Calculated properties

Crystal & Symmetry & System & measured & Functional & Remark & Result \\
\hline
Ta7B2 & Pmmm & - & - & r2SCAN meta-GGA & - & formation energy -0.39 eV/atom \\
GdScO3 & Pnma & - & - & HSE06 hybrid DFT & - & calculated least direct gap 6.19 eV \\
Cu3(AsO4)2 & P-1 & - & Cu3(AsO4)2 (P21/c): formation enthalpy = -1522.6 kJ/mol, or -1.2139 eV/atom (298 K) & r2SCAN+U & - & formation energy -1.18 eV/atom \\
MgGaAt5 & P-1 & - & - & r2SCAN+rVV10 & - & formation energy -0.58 eV/atom \\
W3TiSi2 & Fdd2 & - & - & r2SCAN meta-GGA & - & density 12.49 g/cm³; energy above competing phases 30 meV/atom; cohesive energy 6.66 eV/atom; states at Fermi level 0.62 per eV per atom \\
Pb3S & P4/nmm & - & - & PET-MAD, harmonic, on a structure that the potential relaxed and DFT didn't & - & lowest optical phonon at Γ (negative if imaginary) by a learned potential -1 cm⁻¹; highest phonon at Γ without the LO shift by a learned potential 235 cm⁻¹; lowest phonon among the waves that double the cell (negative if imaginary) by a learned potential -23 cm⁻¹; most imaginary phonon (negative, or 0 if there is none) by a learned potential -23 cm⁻¹; top of the phonon spectrum by a learned potential 236 cm⁻¹ \\
ScAg2YO4 & Pbcn & - & - & r2SCAN meta-GGA & - & calculated least direct gap 2.72 eV \\
Nb3MoMn8Sn4 & Pm-3m & double counting: fixed, bands: r2scan, kelvin: 600 & - & r2SCAN+DMFT at 600 K with a fixed double counting & - & magnetic ions' share of the states at the poorer edge of the gap by DMFT, taken as 0 if there is no gap or a wide band sets it 0.00 % \\
SnPtS2 & C2/c & - & - & r2SCAN+rVV10 & - & density 7.47 g/cm³; energy above competing phases 92 meV/atom; cohesive energy 4.44 eV/atom \\
InCr2Nb3 & P42/mmc & - & - & r2SCAN meta-GGA & the magnetic order is undecided & magnetic moment 0.05 μB/atom \\
Cr3Si4O12 & P1 & - & - & r2SCAN+U+rVV10 & - & bulk modulus 71 GPa \\
Fe2CuBe2Al & P4/mmm & no spin & - & r2SCAN meta-GGA & - & volume 10.0 Å³/atom \\
MgIBr & P3m1 & (11-20) slab & - & r2SCAN+rVV10 & - & surface energy 0.30 J/m2 \\
BeZnSrN2 & Fmmm & - & - & r2SCAN meta-GGA & - & formation energy -0.74 eV/atom \\
SrB4O7 & Pmn21 & - & - & HSE06 hybrid DFT & - & calculated least direct gap 9.57 eV; energy above competing phases -6 meV/atom \\
Zn3Ag2O4 & P-42m & - & - & r2SCAN meta-GGA & - & density 6.49 g/cm³; energy above competing phases 27 meV/atom; cohesive energy 3.50 eV/atom \\
Ta17CrN9 & Cm & - & - & PBEsol+DMFT at 600 K, paramagnetic & - & mass enhancement by DMFT 1.54; electronic heat capacity coefficient γ by DMFT, per formula unit 45.0 mJ/(mol K²); instantaneous local moment by DMFT 2.68 μB; lasting local moment by DMFT 1.82 μB \\
Ta2VBi & I4/mcm & - & - & r2SCAN+rVV10 & - & magnetic moment 0.00 μB/atom \\
BeLi2Cl4 & Pmn21 & - & BeLi2Cl4 (phase not stated): formation enthalpy = -1320 kJ/mol, or -1.9544 eV/atom (298 K) & r2SCAN0 & - & formation energy -1.90 eV/atom \\
SrI2 & Fm-3m & - & SrI2 (Pbca): formation enthalpy = -558.1 kJ/mol (298 K) & r2SCAN meta-GGA & - & formation energy -1.90 eV/atom \\
V3As2Se3 & Pm & - & - & r2SCAN+rVV10 & - & density 5.79 g/cm³; energy above competing phases 40 meV/atom; cohesive energy 4.41 eV/atom; states at Fermi level 0.24 per eV per atom \\
In2Pt4Y & I4/mmm & - & - & r2SCAN meta-GGA & - & bulk modulus 155 GPa \\
Cu3LaO6 & P21/m & - & - & r2SCAN meta-GGA & - & volume 12.1 Å³/atom \\
GdBrCl & Pm & - & - & r2SCAN+rVV10 & - & density 5.28 g/cm³; energy above competing phases 64 meV/atom; cohesive energy 4.50 eV/atom \\